Calculated properties

| Crystal | Space group | System | experimental value | Method | Result |
|---|---|---|---|---|---|
| AsBTa₂ | P6₃/mmc | - | - | r2SCAN+rVV10 | volume 14.6 Å³/atom |
| FeOCl·2H₂O | P2₁ | - | - | DFT (PBE) | maximum local magnetic moment 3.12 Bohr magnetons; saturation magnetization 0.00 T; magnetic energy difference ΔE = E_other − EFM (lowest-energy other order) -626 meV per magnetic atom |
| BrCl₂La₂ | C2/m | - | - | r2SCAN meta-GGA | mass density 4.40 g/cm3; energy above the convex hull of competing phases 18 meV atom⁻¹; cohesive energy Ec 4.45 eV atom⁻¹ |
| Cu3VSe4 | P-43m | - | - | DD-r2SCANH with spin-orbit coupling | DD-r²SCANH Eg(min. direct) − Eg(fundamental) 0.36 eV |
| C₄K₂N₄Ni₂Pb | Fmm2 | gap: HSE06, wavelength: 589, thickness: 500 | - | r2SCAN meta-GGA | computed Kane energy at the minimum direct band gap 1.29 eV |
| FeO₃V | Pna2₁ | - | - | r2SCAN+U | formation energy -2.09 eV atom⁻¹ |
| B₂NiTa₂ | P4/mbm | - | - | r2SCAN meta-GGA | volume 11.1 Å³/atom |
| CaMg₂P₂ | P3̄m1 | - | - | r2SCAN meta-GGA | formation energy -1.15 eV atom⁻¹ |
| Be₂CrHO₄ | P3̄m1 | - | - | r2SCAN+rVV10 | formation energy -2.46 eV atom⁻¹ |
| alpha-AlF3 | R-3c | - | band gap 11.0 eV (approximate value) | HSE06 hybrid DFT | computed energy gap 10.24 eV |
| BaIN₂V | C222₁ | - | - | r2SCAN+rVV10 | compression modulus 36 GPa |
| C₂CdO₅ | C2 | - | - | HSE06 hybrid DFT | computed energy gap 5.58 eV |
| Br₂FMo | Cmcm | - | - | r2SCAN+U+rVV10 | volume 25.7 Å³/atom |
| Au₂Er₇ | C2/c | - | - | r2SCAN meta-GGA | volume 27.9 Å³/atom |
| MgGeP2 | P41212 | - | - | r2SCAN meta-GGA | formation energy -0.33 eV atom⁻¹ |
| AlCo₂LiO₄ | Pmn2₁ | - | - | r2SCAN+U | maximum local magnetic moment 2.48 Bohr magnetons; saturation magnetization 0.00 T; magnetic energy difference ΔE = E_other − EFM (lowest-energy other order) -28 meV per magnetic atom |
| BiMgPt₂ | Fm3̄m | - | - | r2SCAN meta-GGA | magnetic moment 0.00 μB/atom |
| C6Cl6 | P-1 | scheme: TS, parts: molecules | - | PBE+TS | volume in PBE+TS 19.92 Å³ per atom; lattice energy in PBE+TS 92.5 kJ/mol |
| Au₃Rb₅S₄ | C2 | - | - | HSE06 hybrid DFT | computed energy gap 3.32 eV |
| La12Co6In | Im-3 | - | - | r2SCAN meta-GGA | volume 27.9 Å³/atom |
| O₆TaTiY | P3̄1c | - | - | HSE06 hybrid DFT | formation energy -3.31 eV atom⁻¹ |
| Cu₃K₃Sb₂ | R3̄m | - | - | HSE06 hybrid DFT | formation energy -0.33 eV atom⁻¹ |
| O₆P₂Zn | C2/c | - | - | DFT (PBE) | computed minimum direct band gap 4.71 eV |
| AlF₄Rb | P6̄2m | - | - | r2SCAN+rVV10 | formation energy -3.69 eV atom⁻¹ |
| ClCrS | I4₁md | - | - | r2SCAN+rVV10 | mass density 3.38 g/cm3; energy above the convex hull of competing phases 20 meV atom⁻¹; cohesive energy Ec 3.99 eV atom⁻¹ |
| Cr₄NaS₈V | Cm | - | - | r2SCAN meta-GGA | maximum local magnetic moment 2.72 Bohr magnetons; saturation magnetization 0.00 T |
| BaO₆Ra₂W | R3̄ | - | - | HSE06 hybrid DFT | volume 17.4 Å³/atom |
| Fe₂Sc₃Si₄Ti | Cm | - | - | r2SCAN meta-GGA | mass density 4.26 g/cm3; cohesive energy Ec 5.16 eV atom⁻¹; N(EF) 0.537 per eV per atom |
| C₄CuKMg | P4₂22 | - | - | HSE06 hybrid DFT | computed energy gap 1.80 eV |
| Au₃Zn | Pmmn | - | - | r2SCAN meta-GGA | magnetic moment 0.00 μB/atom |
| AuIn₃Pt₂Sc₃ | P6̄2m | - | - | r2SCAN meta-GGA | mass density 10.04 g/cm3; energy above the convex hull of competing phases -2 meV atom⁻¹; cohesive energy Ec 4.72 eV atom⁻¹; N(EF) 0.39 per eV per atom |
| Rb8LaFe | Cmcm | - | - | r2SCAN meta-GGA | volume 74.5 Å³/atom |